DFT results

amorphous In-Ga-Zn oxide (In:Ga:Zn = 5:1:6), interstitial H (charge -1; with two electrons trapped on metals)
functional: DFT (r2SCAN)
remark: not checked against measurements; a learned potential made the glass; with the core hole its sign may differ; most sites may ionize in a larger cell; some sites aren't minima in HSE06; most sites include a lasting rearrangement of the glass; most sites are probably less stable than at charge +1
1σ spread over 31 sites of the initial-state O 1s core-level shift, site-averaged over non-hydroxyl O atoms within 4 Å of the defect, relative to those atoms without the defect: 0.07 eV

amorphous InGaZnO4 of low density (5.53 g/cm³), O vacancy holding one H (charge +1)
functional: DFT (r2SCAN)
remark: not checked against measurements; a learned potential made the glass; with the core hole its sign may differ; some sites aren't minima in HSE06; some sites include a lasting rearrangement of the glass
1σ spread of the initial-state O 1s core-level shift over 24 defect sites, each averaged over all O within 4 Å of the defect, referenced to the same atoms without the defect: 0.12 eV